Computed values

With r2SCAN+rVV10, we obtain for R3m NiS(02-21) on I-43d Cu15Si4(110) an interface separation energy of 2.17 J/m^2, a minimum interfacial distance of 2.20 Å and a contact potential difference (CPD) of 0.968 eV.

Calculations on NiS (11-20) [R3m] with a Na (100) [Im-3m] overlayer with r2SCAN+rVV10 yield an interface separation energy of 1.84 J/m^2, a minimum interfacial distance of 2.65 Å and a contact potential difference (CPD) of -2.84 eV.

Calculations on CaO2 (001) [I4/mmm] with a CdTe (100) [F-43m] overlayer with r2SCAN+rVV10 yield an interface separation energy of 0.386 J/m^2, a minimum interfacial distance of 2.43 Å and an interface dipole (ID) of 0.579 eV.

Calculations on MoSe2 (0001) [P63/mmc] with a HgF2 (111) [Fm-3m] overlayer with r2SCAN+rVV10 yield an interface separation energy of 0.408 J/m^2, a minimum interfacial distance of 2.85 Å and an interface dipole (ID) of 1.30 eV.